Calculated properties

LiGaGe (P63mc) by DFT-r2SCAN → −ε1/ε2 at 300 nm 0.63, R at 300 nm 66 %, visible light transmission (VLT) at 10 nm film thickness 13 %